Computed values

We ran PBEsol on TaVWN3 (space group Amm2) (under 6 GPa pressure) and found that its DOS within ~0.2 eV of E_F is 0.389 states/eV per atom. We ran PBEsol on Cu2ZnSnO4 (space group P-3m1) ((0001) plane strained biaxially by -1%) and found that its DOS within ~0.2 eV of E_F is 0.566 states/eV per atom, its strain energy per atom is 1.498 meV atom⁻¹ and its mean in-plane stress σ_∥ (positive = tensile) is -1.432 GPa. We ran revPBE on ordered Ta0.25Nb0.75C (space group Imm2) (lattice fixed to that of TaNb3N4) and found that its DOS within ~0.2 eV of E_F is 0.765 states/eV per atom. When AuGaSSe (space group R3m) is calculated with PBE+D3(BJ), the DOS within ~0.2 eV of E_F is 0.174 states/eV per atom and the average v_F is 3.480 10⁵ m/s. We ran LDA on TiHfCSi (space group R3m) (under 6 GPa pressure) and found that its DOS within ~0.2 eV of E_F is 0.379 states/eV per atom and its average v_F is 4.975 10⁵ m/s. We ran PBEsol on Sr2NbTiO6 (space group P4/mmm) and found that its DOS within ~0.2 eV of E_F is 0.199 states/eV per atom. When Ir2Co3 (space group Immm) is calculated with r2SCAN, the DOS within ~0.2 eV of E_F is 1.088 states/eV per atom, the spin polarisation of the electronic states near the Fermi level is -34.84 % and the maximum site-projected spin moment is 1.991 μB. We ran PBE on InAuSb2 (space group R3m) (lattice fixed to that of InGaSb2) and found that its DOS within ~0.2 eV of E_F is 0.665 states/eV per atom and its average v_F is 5.695 10⁵ m/s. When AgZn3 (space group P-6m2) ((0001) plane strained biaxially by +2.4%) is calculated with r2SCAN (remark: doubtful), the DOS within ~0.2 eV of E_F is 0.222 states/eV per atom, the average v_F is 11.62 10⁵ m/s and the strain energy per atom is 8.863 meV atom⁻¹. We ran r2SCAN+D3(BJ) on Ca2CuSbO4 (space group P4/mmm) and found that its DOS within ~0.2 eV of E_F is 0.216 states/eV per atom. We ran LDA on Ru3NiSi4 (space group Pm) (-3.6% (100) biaxial strain, out-of-plane dimension fixed) and found that its DOS within ~0.2 eV of E_F is 0.359 states/eV per atom. When RhCo4 (space group R-3m) is calculated with PBE, the DOS within ~0.2 eV of E_F is 1.214 states/eV per atom, the spin polarisation of the electronic states near the Fermi level is -47.14 % and the maximum site-projected spin moment is 1.765 μB. When CdI2-type platinum diselenide ((0001) plane strained biaxially by -4.5%) is calculated with LDA+SOC, the DOS within ~0.2 eV of E_F is 0.260 states/eV per atom. We ran PBEsol on Mo7Ag (space group C2/m) ((001) plane strained biaxially by +1%) and found that its DOS within ~0.2 eV of E_F is 0.693 states/eV per atom, its strain energy per atom is 3.635 meV atom⁻¹ and its mean in-plane stress σ_∥ (positive = tensile) is 3.931 GPa. We ran LDA on CrMoN2 (space group P-3m1) (+1% biaxial strain in the (10-10) plane, other dimensions held) (remark: doubtful) and found that its DOS within ~0.2 eV of E_F is 0.701 states/eV per atom and its average v_F is 4.249 10⁵ m/s. When Zr3TaAl2C2 (space group P3m1) is calculated with r2SCAN, the DOS within ~0.2 eV of E_F is 0.344 states/eV per atom. When FeRhPtAl (space group Pmmm) is calculated with LDA, the DOS within ~0.2 eV of E_F is 1.030 states/eV per atom, the average v_F is 2.504 10⁵ m/s, the spin polarisation of the electronic states near the Fermi level is -66.30 % and the maximum site-projected spin moment is 2.895 μB. We ran r2SCAN on WVC2 (space group Pmm2) and found that its DOS within ~0.2 eV of E_F is 0.733 states/eV per atom and its average v_F is 2.906 10⁵ m/s. When Fe3PdNi2 (space group C2/m) (-2% biaxial strain in the (001) plane) is calculated with PBEsol, the DOS within ~0.2 eV of E_F is 0.844 states/eV per atom, the spin polarisation of the electronic states near the Fermi level is -50.19 %, the maximum site-projected spin moment is 2.672 μB, the strain energy per atom is 9.931 meV atom⁻¹ and the mean in-plane stress σ_∥ (positive = tensile) is -6.890 GPa. We ran LAK on CsCl-type cobalt aluminide and found that its DOS within ~0.2 eV of E_F is 0.333 states/eV per atom and its average v_F is 3.013 10⁵ m/s. When hafnium monosilicide (space group Cmmm) is calculated with PBE+SOC, the DOS within ~0.2 eV of E_F is 0.392 states/eV per atom. We ran LDA on SnHgSTe (space group Pmm2) (lattice fixed to that of PbHgSTe) and found that its DOS within ~0.2 eV of E_F is 0.159 states/eV per atom and its average v_F is 5.617 10⁵ m/s. When ordered HfSe0.5Te1.5 (space group P3m1) (under 6 GPa pressure) is calculated with rev-vdW-DF2, the DOS within ~0.2 eV of E_F is 0.387 states/eV per atom. We ran PBEsol on a sheet of NbS2 and found that its DOS within ~0.2 eV of E_F is 0.839 states/eV per atom and its in-plane ⟨Y_2D⟩ is 94.35 N/m.